Simulation summary

Ga2AlAsSb2 (C222) | DFT (PBEsol) | B0: 58 GPa
Mg6In2N (Fm-3m) | PET-MAD-S 1.6 (machine-learned potential) | B0: 48 GPa